{"formula": "TiN(111), with a full layer of O in the places of the next N, and H on one O in three, carrying the product of O-H* + MoO2Cl2 → O-MoO2Cl* + HCl", "case": "H2 adsorbed, 0.93 nm² periodic slab model", "xc": "r2SCAN+rVV10", "remark": "includes a surface proton's move", "shift in the slab cell's dipole moment caused by adsorption (positive end towards vacuum counted as positive) [e Å]": 0.14, "work-function shift on adsorption [eV]": -0.28, "ΔZPE for adsorption [eV]": 0.07, "harmonic-limit adsorption entropy at 250 °C, 1 bar [J/(mol K)]": -96}
{"formula": "clean NiAl(110) surface", "case": "bis(cyclopentadienyl)ruthenium adsorbed, 0.92 nm² periodic slab model", "xc": "r2SCAN+rVV10", "shift in the slab cell's dipole moment caused by adsorption (positive end towards vacuum counted as positive) [e Å]": 0.28, "work-function shift on adsorption [eV]": -0.56, "ΔZPE for adsorption [eV]": 0.00, "harmonic-limit adsorption entropy at 250 °C, 1 bar [J/(mol K)]": -154}
{"formula": "α-cristobalite SiO2(101) with 4.9 NH2 per nm²", "case": "RuO4 adsorbed, 1.63 nm² cell", "xc": "r2SCAN+rVV10", "remark": "the slab has a lower form; the surface is metastable, as it has a lower form", "shift in the slab cell's dipole moment caused by adsorption (positive end towards vacuum counted as positive) [e Å]": -0.44, "ΔZPE for adsorption [eV]": 0.02, "harmonic-limit adsorption entropy at 250 °C, 1 bar [J/(mol K)]": -147}
{"formula": "amorphous Al2O3 film surface with an areal OH density of 7.2/nm²", "case": "butyl(dimethylamino)dimethylsilane adsorbed, 2.22 nm² periodic slab model", "xc": "r2SCAN+rVV10", "remark": "one patch of a glass that a learned potential made; the slab has a lower form", "shift in the slab cell's dipole moment caused by adsorption (positive end towards vacuum counted as positive) [e Å]": 0.56, "ΔZPE for adsorption [eV]": 0.14, "harmonic-limit adsorption entropy at 250 °C, 1 bar [J/(mol K)]": -247}
{"formula": "OH-terminated a-WO3 (4.1 OH/nm²) as a model for tungsten native oxide", "case": "tetraisopropoxohafnium adsorbed, 1.46 nm² periodic slab model", "xc": "r2SCAN+rVV10", "remark": "one patch of a glass that a learned potential made", "shift in the slab cell's dipole moment caused by adsorption (positive end towards vacuum counted as positive) [e Å]": 0.90, "ΔZPE for adsorption [eV]": 0.12, "harmonic-limit adsorption entropy at 250 °C, 1 bar [J/(mol K)]": -291}
{"formula": "Si(100)-(2×1):H with one H per dimer atom", "case": "dicarbonyl(methylcyclopentadienyl)(nitrosyl)molybdenum adsorbed, 1.18 nm² periodic slab model", "xc": "r2SCAN+rVV10", "shift in the slab cell's dipole moment caused by adsorption (positive end towards vacuum counted as positive) [e Å]": 0.17, "ΔZPE for adsorption [eV]": 0.01, "harmonic-limit adsorption entropy at 250 °C, 1 bar [J/(mol K)]": -188}
{"formula": "amorphous Si3N4 with 4.3 NH2 and 4.3 NH per nm²", "case": "MoOF4 adsorbed, 1.16 nm² cell", "xc": "r2SCAN+rVV10", "remark": "an electron probably moves on adsorption; one patch of a glass that a learned potential made; the slab has a lower form", "shift in the slab cell's dipole moment caused by adsorption (positive end towards vacuum counted as positive) [e Å]": -0.48, "ΔZPE for adsorption [eV]": 0.06, "harmonic-limit adsorption entropy at 250 °C, 1 bar [J/(mol K)]": -174}
{"formula": "Ru(0001) surface covered by a quarter monolayer of oxygen on hcp sites in a (2×2) pattern", "case": "tetrakis(ethylmethylamido)hafnium adsorbed, 1.01 nm² periodic slab model", "xc": "r2SCAN+rVV10", "remark": "crowded by its periodic images", "shift in the slab cell's dipole moment caused by adsorption (positive end towards vacuum counted as positive) [e Å]": 0.77, "work-function shift on adsorption [eV]": -1.39, "ΔZPE for adsorption [eV]": 0.14, "harmonic-limit adsorption entropy at 250 °C, 1 bar [J/(mol K)]": -299}
{"formula": "amorphous HfO2 with 6.7 OH per nm²", "case": "butanethiol adsorbed, 1.19 nm² cell", "xc": "r2SCAN+rVV10", "remark": "one patch of a glass that a learned potential made", "shift in the slab cell's dipole moment caused by adsorption (positive end towards vacuum counted as positive) [e Å]": 0.09, "ΔZPE for adsorption [eV]": 0.05, "harmonic-limit adsorption entropy at 250 °C, 1 bar [J/(mol K)]": -186}
{"formula": "bare tungsten(110)", "case": "trimethoxy(phenyl)silane adsorbed, 1.13 nm² periodic slab model", "xc": "r2SCAN+rVV10", "remark": "crowded by its periodic images", "shift in the slab cell's dipole moment caused by adsorption (positive end towards vacuum counted as positive) [e Å]": 1.14, "work-function shift on adsorption [eV]": -1.83, "ΔZPE for adsorption [eV]": -0.09, "harmonic-limit adsorption entropy at 250 °C, 1 bar [J/(mol K)]": -266}
{"formula": "Si0.5Ge0.5(100)-(2×1) with the dangling bond of each dimer atom saturated by one H", "case": "Si2H6 adsorbed, 1.22 nm² periodic slab model", "xc": "r2SCAN+rVV10", "remark": "one random arrangement of the alloy", "shift in the slab cell's dipole moment caused by adsorption (positive end towards vacuum counted as positive) [e Å]": -0.02, "ΔZPE for adsorption [eV]": 0.04, "harmonic-limit adsorption entropy at 250 °C, 1 bar [J/(mol K)]": -140}
{"formula": "AlN(0001) with 3/4 ML NH2 and 1/4 ML NH3 on the top-layer Al atoms", "case": "MoOCl4 adsorbed, 1.00 nm² periodic slab model", "xc": "r2SCAN+rVV10", "remark": "an electron probably moves on adsorption; the adsorbed molecule is an ion; the polar slab has an unscreened field", "shift in the slab cell's dipole moment caused by adsorption (positive end towards vacuum counted as positive) [e Å]": -0.80, "ΔZPE for adsorption [eV]": 0.01, "harmonic-limit adsorption entropy at 250 °C, 1 bar [J/(mol K)]": -167}
{"formula": "clean TiSi2(001) with the C54 structure", "case": "tricarbonyl(trimethylenemethane)ruthenium adsorbed, 1.57 nm² periodic slab model", "xc": "r2SCAN+rVV10", "remark": "the slab has a lower form", "shift in the slab cell's dipole moment caused by adsorption (positive end towards vacuum counted as positive) [e Å]": -0.34, "work-function shift on adsorption [eV]": 0.38, "ΔZPE for adsorption [eV]": -0.04, "harmonic-limit adsorption entropy at 250 °C, 1 bar [J/(mol K)]": -246}
{"formula": "bare platinum(111)", "case": "H2 adsorbed, 1.07 nm² periodic slab model", "xc": "r2SCAN+rVV10", "remark": "its electronic state is in doubt", "shift in the slab cell's dipole moment caused by adsorption (positive end towards vacuum counted as positive) [e Å]": 0.04, "work-function shift on adsorption [eV]": -0.06, "ΔZPE for adsorption [eV]": 0.02, "harmonic-limit adsorption entropy at 250 °C, 1 bar [J/(mol K)]": -40}
{"formula": "Cu2O(100) surface bearing 5.6 bridging OH groups per nm², representing the native oxide of copper", "case": "pentakis(dimethylamido)tantalum adsorbed, 1.43 nm² periodic slab model", "xc": "r2SCAN+rVV10", "shift in the slab cell's dipole moment caused by adsorption (positive end towards vacuum counted as positive) [e Å]": 0.22, "ΔZPE for adsorption [eV]": 0.00, "harmonic-limit adsorption entropy at 250 °C, 1 bar [J/(mol K)]": -211}
{"formula": "amorphous TiO2 film surface with an areal OH density of 4.1/nm²", "case": "tetraisopropoxohafnium adsorbed, 1.46 nm² periodic slab model", "xc": "r2SCAN+rVV10", "remark": "one patch of a glass that a learned potential made", "shift in the slab cell's dipole moment caused by adsorption (positive end towards vacuum counted as positive) [e Å]": 0.74, "ΔZPE for adsorption [eV]": 0.14, "harmonic-limit adsorption entropy at 250 °C, 1 bar [J/(mol K)]": -299}